At the r²SCAN+rVV10 level, monoclinic P21/c ZrO2 with 9.38% cation-site Pb doping and 4.69% of O sites vacant for charge compensation (cell and ions relaxed to zero stress, single Zr29Pb3O61 SQS cell) shows a Born effective charge Z* of Pb (average) of 3.35 e, a Born effective charge Z* of Zr (average) of 5.32 e and a Born effective charge Z* of O (average) of -2.69 e.